DFT results

crystal, symmetry, case, method, density of states within about 0.2 eV of the Fermi level [states/eV per atom]
Sc4ZrRu5, P4/mmm, "(110) surface, 4.5 Å film", v2-sregTM, 0.983
LiNi2Si, Fm-3m, "(110) slab, 3.9 Å film", HISS, 0.241